Calculations on PdPtTe₃ (R3̄m) with r2SCAN yield a mean screening shift of the Te 3d5/2 core level of 0.11 eV.

With r2SCAN, we obtain for Pt₂ScTe₆ (P3̄m1) (element: Te) a mean screening shift of the Te 3d5/2 core level of 0.24 eV.

With r2SCAN, we obtain for Tl9Te7 (I4/m) (element: Te) a mean screening shift of the Te 3d5/2 core level of 0.16 eV.

Calculations on Rb₂Na₂Au₂Te₅ (Imm2) (element: Te) with r2SCAN yield a mean screening shift of the Te 3d5/2 core level of 0.58 eV.